First-principles data

DFT (PBEsol) run on NiPt3 (P4/nmm) finished: mean density of states in a window of roughly ±0.2 eV centred on EF = 1.679 states/eV per atom, DOS spin polarization near EF = -14.85 %, maximum spin magnetic moment on a single atom = 0.592 μB
LAK run on Sc3Ru4Sb (R-3m) finished: mean density of states in a window of roughly ±0.2 eV centred on EF = 0.597 states/eV per atom